Calculated properties

- monoclinic LaC₂ (lanthanum carbide) (C2/m, No. 12): HSE06 calculated band-gap energy 0.00 eV [lab value: LaC2 (phase not stated): band gap = 0 eV (a metal, no gap)]
- monoclinic LiCsTeBr₄Cl₂ (C2, No. 5), at 4 GPa: HSE06 maximum first-shell bond length around cesium 3.400 angstrom, volumetric change -19.94 %
- rhombohedral GaSb₄P₂As₃ (R3m, No. 160): PBEsol cell volume per atom 30.6 Å³ per atom
- Co3AsO8 (R-3m), at 20 GPa: PET-OMat-S (machine-learned potential) cell volume per atom 9.2 Å³ per atom
- tetragonal Na₂HF (P4/mmm, No. 123): LDA heat of formation -1.67 eV per atom
- trigonal LaAg₃Sb₂ (lanthanum silver antimonide) (P3̄m1, No. 164), +3.38% shear strain between [1-100] and [11-20]: r2SCAN mean nearest-neighbour (NN) spacing 2.885 angstrom, shortest La–neighbor distance in the first coordination shell 3.227 angstrom, maximum first-shell bond length around lanthanum 3.298 angstrom
- HfCoGa2 (Cmcm): HSE06 heat of formation -0.39 eV per atom
- tetragonal MnCoN₂ (manganese cobalt nitride) (I4̄2d, No. 122): r2SCAN ρ 6.246 g cm⁻³, mean nearest-neighbour (NN) spacing 1.817 angstrom, lattice parameter a 4.218 angstrom, unit-cell edge length c 8.479 angstrom, average of the 4 shortest interatomic distances from the Co site 1.857 angstrom
- Ta2Sn3Te10 (P-3m1): BEEF-vdW heat of formation -0.10 eV per atom
- orthorhombic CuGaO₂ (copper gallium oxide) (Pna2₁, No. 33), -0.8% uniaxial strain along [001]: CAM-B3LYP photon energy at which the absorption coefficient reaches 10 μm⁻¹ 4.611 eV, reflectance at 589 nm 9.592 %, n(589 nm) 1.897, 589 nm extinction coefficient 0.000, n(193 nm) 2.061, 193 nm extinction coefficient 0.457
- rock salt YSe (Fm3̄m, No. 225), at 4.5 GPa: rSCAN N(E) within ~0.2 eV of EF 0.460 states/eV per atom, mean Fermi velocity ⟨vF⟩ 9.047 10⁵ m/s
- monoclinic In₂STe₂ (C2/m, No. 12): rev-vdW-DF2 cell volume per atom 35.3 Å³ per atom